First-principles data

## NiSi(010) (clean surface, Pnma indexing, b = shortest axis), surface Ni atom (bonded to 4 Si, and to Cl of the adsorbate; 0.2 Å above the adsorbate-free surface's top heavy atom) beside intact adsorbed SiMe2Cl2, adsorbed at a surface density of 0.89 × 10¹⁴ per cm²
PBEsol ΔSCF on r2SCAN+rVV10 geometries results
remark: its lab check passed, but had no case like this; the thin slab distorts; the surface is metastable, as it has a lower form; its calibration, in a metal, may not carry over; at best metastable, as a reacted form is lower
Ni 2p3/2 core-level binding energy relative to EF (calibrated against one experimental peak): 852.83 eV